According to r²SCAN+rVV10, 1T-HfS2 has a V/N of 22.4 Å³/atom.
According to r2SCAN, ordered Ba0.5Sr2.5SiO5 in Fmm2, #42 has a V/N of 14.7 Å³/atom.